Calculations on N_i in wurtzite AlN (space group P6_3mc) (net spin 1 μB at charge -2 and 0 μB at charge -3) with DD-r²SCAN (remark: one charge is never the lowest (negative U); such values missed their lab check) yield a vertical optical transition energy for electron ionization at q = -3 of 3.40 eV, a vertical emission energy for radiative capture of a hole by the defect in charge state -3 of 3.25 eV and a vertical photoionization energy for hole emission from charge state -2 of 6.62 eV.